Calculated properties

Measurements on HgSe (F-43m) find an ionisation energy of 5.8 eV (photoelectric threshold). When zinc blende HgSe(110) in No. 216 (film thickness 13.1 Å) is calculated with r2SCAN+D3(BJ), the valence band maximum below the vacuum level is 5.45 eV.

We ran rev-vdW-DF2 on a 2D slab of lead bromide (PbBr₂) in No. 62 (thickness of 2 layers) and found that its valence band maximum below the vacuum level is 7.04 eV.

We ran DFT-PBE on the (101̄1) surface of akimotoite (MgSiO₃) (film thickness 7.9 Å) and found that its valence band maximum below the vacuum level is 5.51 eV.

When a 2D slab of cadmium chloride (CdCl₂) in No. 166 (thickness 1 layer) is calculated with PBE+D3(BJ), the valence band maximum below the vacuum level is 7.98 eV.

We ran PW91 on a 2D slab of BiSb₃Te₆ in No. 8 (thickness of 2 layers) and found that its valence band maximum below the vacuum level is 4.79 eV.

We ran DFT-PBEsol on the (010) surface of aluminum indium gallium antimonide (Al₂InGa₃Sb₆) in No. 8 (film thickness 19.7 Å) and found that its valence band maximum below the vacuum level is 4.59 eV.

When a 2D slab of ordered In₀.₅Ga₀.₅Te in No. 186 (thickness of 3 layers) is calculated with PBE+D3(BJ) (remark: doubtful), the valence band maximum below the vacuum level is 4.67 eV.

When a 2D slab of Ge₄SSeTe₂ in No. 6 (thickness 1 layer) is calculated with DFT (LDA) (remark: doubtful), the valence band maximum below the vacuum level is 4.50 eV.

We ran DFT (LDA) on a sheet of InGaS2 (remark: doubtful) and found that its valence band maximum below the vacuum level is 6.60 eV.

When the (100) surface of Sc3In2N5 in C2/m (18.6 Å film) is calculated with DFT-PBEsol, the valence band maximum below the vacuum level is 3.82 eV.

When a 2D slab of MoSTe in No. 164 (thickness of 2 layers) is calculated with vdW-DF-cx, the valence band maximum below the vacuum level is 5.84 eV.

We ran DFT-PBE on Si₅C(100) in No. 119 (hydrogen-terminated film, 7.1 Å thick) and found that its valence band maximum below the vacuum level is 4.00 eV.